crystal; symmetry; case; method; result
monoclinic ordered Sn₀.₂₅Ge₀.₇₅Se₀.₇₅Te₀.₂₅; Cm; -; r²SCAN; calculated smallest direct gap 0.628 eV
orthorhombic Ca₂PF (010) surface; Pmmn; 4.2 Å slab; r²SCAN; ionization energy 2.49 eV